r²SCAN+rVV10 predicts that the reaction Hf(NEtMe)4 → Hf(NEtMe)3* + NEtMe* (Hf(NEtMe)4 = tetrakis(ethylmethylamido)hafnium) on clean W(110) surface (1.13 nm² of surface per supercell) (remark: crowded by its periodic images) has a dTS(Hf–N) of the bond cleaved in the reaction of 2.47 angstrom and a minimum possible magnitude of the transition state's imaginary frequency of 73 1/cm.